When n-type conduction in BaGaH5 [P21] is calculated with HSE06 + spin-orbit coupling, the Seebeck coefficient (1e+18 cm⁻³ doping, 300 K) is -514 μV K⁻¹, the Seebeck coefficient (1e+19 cm⁻³ doping, 300 K) is -318 μV K⁻¹, the Seebeck coefficient (1e+20 cm⁻³ doping, 300 K) is -138 μV K⁻¹ and the Seebeck coefficient (1e+21 cm⁻³ doping, 300 K) is -25 μV K⁻¹. We ran HSE06 + spin-orbit coupling on n-type conduction in AgMg2AlTe4 [I-42m] and found that its Seebeck coefficient (1e+18 cm⁻³ doping, 300 K) is -268 μV K⁻¹, its Seebeck coefficient (1e+19 cm⁻³ doping, 300 K) is -103 μV K⁻¹ and its Seebeck coefficient (1e+20 cm⁻³ doping, 300 K) is -41 μV K⁻¹. When hole carriers in In2AlAsSe3 [Cm] is calculated with HSE06 + spin-orbit coupling, the Seebeck coefficient (1e+18 cm⁻³ doping, 300 K) is 575 μV K⁻¹, the Seebeck coefficient (1e+19 cm⁻³ doping, 300 K) is 377 μV K⁻¹, the Seebeck coefficient (1e+20 cm⁻³ doping, 300 K) is 184 μV K⁻¹ and the Seebeck coefficient (1e+21 cm⁻³ doping, 300 K) is 36 μV K⁻¹. We ran HSE06 + spin-orbit coupling on hole carriers in In2GeS4 [C2/m] and found that its Seebeck coefficient (1e+18 cm⁻³ doping, 300 K) is 533 μV K⁻¹, its Seebeck coefficient (1e+19 cm⁻³ doping, 300 K) is 336 μV K⁻¹, its Seebeck coefficient (1e+20 cm⁻³ doping, 300 K) is 156 μV K⁻¹ and its Seebeck coefficient (1e+21 cm⁻³ doping, 300 K) is 44 μV K⁻¹. When hole carriers in SrAgSeF [P4/nmm] is calculated with r2SCAN + spin-orbit coupling, the Seebeck coefficient (1e+18 cm⁻³ doping, 300 K) is 545 μV K⁻¹, the Seebeck coefficient (1e+19 cm⁻³ doping, 300 K) is 348 μV K⁻¹, the Seebeck coefficient (1e+20 cm⁻³ doping, 300 K) is 168 μV K⁻¹ and the Seebeck coefficient (1e+21 cm⁻³ doping, 300 K) is 68 μV K⁻¹.